electron-induced heterolytic cleavage SiHClI2 → SiHI2⁺ + Cl⁻ in the gas phase
functional: r2SCAN-D4//ωB97X-D3(BJ)
remark: not checked against measurements
0 K thermochemical threshold energy: 8.24 eV

clean Cu(111) surface, reaction HfCp(NMe2)3 → C11H22HfN3* + H* (by C-H scission; HfCp(NMe2)3 = (cyclopentadienyl)tris(dimethylamido)hafnium) at a full inhibitor layer of butylphosphonic acid (bound by BuPO3H2 → PC4H10O3* + ½ H2; 5.4 per nm²), less one molecule per cell,, A = 1.48 nm², P = 10 Pa
functional: transition-state theory on optB88-vdW//r2SCAN+rVV10
remark: not checked against measurements; a surface atom is drawn up, over an unknown barrier; from a constrained structure, not a true saddle; the final products' energy is unknown; the inhibitors move aside, over an unknown barrier; the reference layer relaxed to a lower form; with estimated vibrations
log10 of the net rate per site in s⁻¹ at 150 °C, ignoring competing reactions: -24.5
log10 of the net rate per site in s⁻¹ at 250 °C, ignoring competing reactions: -20.4
log10 of the net rate per site in s⁻¹ at 350 °C, ignoring competing reactions: -17.5

Si–Si bond rupture in aqueous medium with HF2⁻ as the etching species (silicon represented by the cluster Si(OH)F2–SiH3), 3 additional explicit H₂O, etchant at 1 mol L⁻¹, associative reaction path
functional: ωB97M-V/SMD//B3LYP-D4
remark: this method missed its lab check
electronic energy of the third intermediate relative to the separated reactants (with the bond broken and a new group on the center): -28.1 kJ/mol
relative electronic energy of the H-transfer transition state TS4 (separated reactants as zero): -25.2 kJ/mol
electronic energy of the fourth intermediate relative to the separated reactants (with the bond broken and a new group on the center): -38.8 kJ/mol
electronic energy of the fifth transition state relative to the separated reactants (2 H transfers): -33.0 kJ/mol
ΔEel(separated reactants → product complex): -196.5 kJ/mol

the reaction cyclo[C(CCH)CCHCHCH]* → cyclo[C(CC)CCHCHCH]* + H* on Al/Ni-terminated NiAl(110)
functional: harmonic transition-state theory on optB88-vdW//rev-vdW-DF2
remark: the same calculation in rev-vdW-DF2 missed its lab check on barriers
log10 of the forward rate constant in s⁻¹ at 200 °C: 3.2
log10 of the forward rate constant in s⁻¹ at 300 °C: 5.0
log10 of the forward rate constant in s⁻¹ at 400 °C: 6.2
base-10 logarithm of the per-site reverse rate constant in s⁻¹ at 300 °C and unit coverages: 6.2

OSiO_ads → SiO_ads + O_ads step on the Ru/Si-terminated surface of CsCl-type RuSi(110)
functional: harmonic transition-state theory on RPBE//rev-vdW-DF2
remark: a pose that displaces a surface atom is lower
base-10 logarithm of the per-site reverse rate constant in s⁻¹ at 300 °C and unit coverages: 7.7

free-standing Hf0.5Zr0.5O2 slab (parent phase: polar orthorhombic Pca21, orientation: (111), cation layers: 5), P ∥ c, alt. Hf/Zr planes, Cl⁻ ads. on (+) face, H⁺ ads. on (−) face, 1 each per 45 Å²
functional: one-shot HSE06 on r2SCAN+rVV10 orbitals and geometries
remark: not checked against measurements; sensitive to the arrangement of H; the k-mesh can miss a band edge
Eea relative to the bulk conduction-band edge (positively polarised face): 2.84 eV
electron affinity (EA) based on the bulk conduction band edge, on the face with negative polarisation charge: 1.41 eV

SiH2(NEt2)2 adsorbed on TiN(111), with a full layer of O in the places of the next N, and H on one O in three, molecular adsorption, coverage 0.62 nm⁻²
functional: vdW-DF2
remark: not checked against measurements; an idealized termination; at best metastable, as a reacted form is lower in r2SCAN+rVV10
adsorption energy, negative when adsorption is favourable: -0.90 eV

abstraction reaction IrCl3 + CH3 → IrCl2 + CH3Cl in the gas phase
functional: transition-state theory with Eckart tunneling on ωB97M-V//ωB97X-D3(BJ)
remark: not checked against measurements; overstated, as the saddle lies below the reactants; strong spin-orbit coupling is left out
log10 rate constant (cm3 molecule-1 s-1, 100 °C, high-P limit): -13.6
log10 rate constant (cm3 molecule-1 s-1, 200 °C, high-P limit): -13.6
log10 rate constant (cm3 molecule-1 s-1, 300 °C, high-P limit): -13.6
log10 rate constant (cm3 molecule-1 s-1, 400 °C, high-P limit): -13.6

gas-phase dissociation ZnMe(nPr) → Zn(nPr) + CH3
functional: r2SCAN-D4//ωB97X-D3(BJ)
remark: not checked against measurements
bond dissociation energy at 0 K: 2.86 eV

an intermediate of the gas-phase ligand exchange TiBr4 + Al(CH3)2Cl → TiBr3Cl + Al(CH3)2Br, singlet, with both the old and the new bonds
functional: ωB97X-D3(BJ)
Al-Br bond distance (bond that forms during the reaction): 2.46 angstrom
Mayer bond order (MBO) of the Al–Br bond created during the reaction: 0.54

third intermediate in the aqueous cleavage of the Si-N bond of SiF2-NH in the ring SiF2NH(SiH2NH)2 (a cluster model of silicon nitride) by HF, 3 further explicit waters, etchant at 1 mol/L, associative path; at this point: adduct
functional: ωB97M-V/SMD//B3LYP-D4
Wiberg bond order (WBO) of the silicon–nitrogen bond to the leaving group: 0.44
intrinsic atomic orbital (IAO) charge on the Si center: 1.89 e
IAO charge on the leaving N: -0.94 e
WBI of the newly formed Si–O bond: 0.41

gas-phase reaction Al(CH3CH(CH2)CH3)2(N(CH3)2) → Al(CH3CH(CH2)CH3)(N(CH3)2)(CH3) + CH3CHCH2
functional: rev-vdW-DF2//PBE0-D3(BJ)
remark: the same calculation in ωB97M-V missed its lab check on main-group barriers
single-step activation enthalpy at 298 K: 155.8 kJ/mol

polar orthorhombic (Pca21) Hf0.5Zr0.5O2 with La on 6.25% of the cation sites and compensating vacancies on 1.56% of the O sites, (001) film at -2% biaxial strain, one quasi-random Hf15Zr15La2O63 cell, uniform polarization reversal through the tetragonal structure
functional: r2SCAN
remark: not checked against measurements; the tetragonal structure is distorted
activation barrier for ferroelectric switching: 61.3 meV per formula unit
end-point energy difference of the switching path (final minus initial) at fixed dopant arrangement: 46.5 meV per formula unit
half the switched polarization along c: 50.5 μC/cm²

α-Al2O3, O monovacancy adjacent to a F dopant on an O site (V_O–F_O), minimum-energy configuration at every charge state
functional: HSE06
remark: the supercell may bias an open shell's anisotropy; its two charges lie on unlike sites or axes; not checked against measurements
thermodynamic transition level ε(+1/0) relative to the valence band maximum at a hydrostatic volumetric strain of -1.5%: 6.812 eV
thermodynamic transition level ε(+1/0) relative to the valence band maximum at a hydrostatic volumetric strain of +1.5%: 6.643 eV
thermodynamic transition level ε(+1/0) relative to the valence band maximum under -2% biaxial strain in the (001) plane: 6.623 eV
thermodynamic transition level ε(+1/0) relative to the valence band maximum under +2% biaxial strain in the (001) plane: 6.553 eV
ε(+1/0) − E_VBM for the lowest-energy orientation under [100] uniaxial stress at -1% strain: 6.692 eV
ε(+1/0) − E_VBM for the lowest-energy orientation under [100] uniaxial stress at +1% strain: 6.691 eV

Si substituting for Ti at the metastable form of the coincidence interface of C54 TiSi2(001) with N-terminated wurtzite AlN(000-1), 1 antisite per 0.79 nm², 4:9 surface-cell coincidence, twist 0.1°, AlN strain 2.5% and 1.9%, axes set so that a < b < c
functional: r2SCAN
remark: not checked against measurements; an idealized interface, with no sites tried inside the AlN; the clean interface may be only metastable; the antisite atom relaxes over 1 Å off that site
energy of the solute at its most stable segregation site minus that on a substitutional site in bulk TiSi2: -3.41 eV

monoclinic HfO2, migration of the Co interstitial, path: the lowest for long-range travel within one plane, charge 0
functional: r2SCAN
remark: a rival form or path lies close; the supercell may bias an open shell's anisotropy; not checked against measurements
minimum eigenvalue of ΔPij = Pij(saddle) − ⟨Pij(ground state)⟩, averaged over orientations, P being the elastic dipole tensor (positive for expansion): 0.2 eV
second-largest eigenvalue of the migration dipole tensor P_sad − ⟨Pgs⟩, ground state averaged over its orientations, positive sign for dilation: 15.7 eV
largest principal value of the saddle-point elastic dipole tensor relative to the orientationally averaged ground-state dipole tensor (positive for lattice expansion): 18.5 eV